First-principles data

formula, system, functional, Zn-N(ring) bond order (Wiberg), lowest Zn–O(H2O) WBI, Zn–H₂O Wiberg bond order (highest value)
[Zn(CHN₄)(H₂O)₅]+ in water, "octahedral, singlet, ligand bound by 1 ring N; ligand, in any protonation state: tetrazolate", ωB97M-V/SMD//B3LYP-D4 with no outer waters, 0.18, 0.10, 0.11